DFT results

[HSE06 hybrid DFT] oxygen vacancy near the a-SiO2/a-InGaZnO4 interface (model 2), a-SiO2 side, 4.4 Å from interface 1, site with 2 Si nearest neighbors (remark: one site in one model; a metastable level; a nearby site is lower; a lower state of another sort isn't counted; not converged with the cell's size; this method missed its lab check; includes rebonding): mass-weighted displacement ΔQ between charge states +2 and +1 = 10.2 amu^½ Å
[HSE06 hybrid DFT] Si, C in an interstitial position next to O in an interstitial position, net spin moment: 1 μB for charge +1, 0 μB for charge 0: mass-weighted displacement ΔQ between charge states +1 and 0 = 0.79 amu^½ Å, ΔR_max between charge states +1 and 0 = 0.06 angstrom
[DD-r2SCAN] monoclinic HfO2 (space group P21/c), N on O's site, on the O site with 3 Hf neighbours at a mean 2.08 Å, net spin 1 μB at charge +4 and 0 μB at charge +3, in a metastable form at charge +3 (remark: it has rearranged away from the named sites; one charge is never the lowest (negative U)): mass-weighted displacement ΔQ between charge states +4 and +3 = 3.46 amu^½ Å, ΔR_max between charge states +4 and +3 = 0.32 angstrom
[HISS] ordered Hf0.5Zr0.5O2 (space group Pc, monoclinic), Cu-for-Hf substitution, net spin moment: 3 μB for charge 0, 2 μB for charge -1 (remark: the same atoms are lower as another defect; the spin is unsure): mass-weighted displacement ΔQ between charge states 0 and -1 = 3.50 amu^½ Å, ΔR_max between charge states 0 and -1 = 0.24 angstrom
[DD-r2SCAN] wurtzite GaN (space group P63mc), Sc on Ga's site next to a vacancy of N, net spin 1 μB at charge 0 and 2 μB at charge -1 (remark: the spin is unsure): mass-weighted displacement ΔQ between charge states 0 and -1 = 2.20 amu^½ Å, ΔR_max between charge states 0 and -1 = 0.13 angstrom
[DD-r2SCAN] β-Si3N4, Y-for-Si substitution, net spin moment: 2 μB for charge +1, 1 μB for charge 0 (remark: it has rearranged away from the named sites): mass-weighted displacement ΔQ between charge states +1 and 0 = 1.42 amu^½ Å, ΔR_max between charge states +1 and 0 = 0.15 angstrom
[DD-r2SCAN] O1 Zn1, O vacancy defect next to an O vacancy defect, net spin moment: 1 μB for charge +3, 0 μB for charge +2 (remark: one charge is never the lowest (negative U); the pair isn't bound at some charges): mass-weighted displacement ΔQ between charge states +3 and +2 = 6.20 amu^½ Å, ΔR_max between charge states +3 and +2 = 0.47 angstrom
[r2SCAN meta-GGA] alpha-quartz SiO2 (space group P3_221, trigonal), P-for-Si substitution next to an O vacancy defect, net magnetization 0 μB (q = +3), 1 μB (q = +2), metastable geometry for q = +2 (remark: it has rearranged away from the named sites; the pair isn't bound at some charges; an unsure charge correction): mass-weighted displacement ΔQ between charge states +3 and +2 = 3.74 amu^½ Å, ΔR_max between charge states +3 and +2 = 0.41 angstrom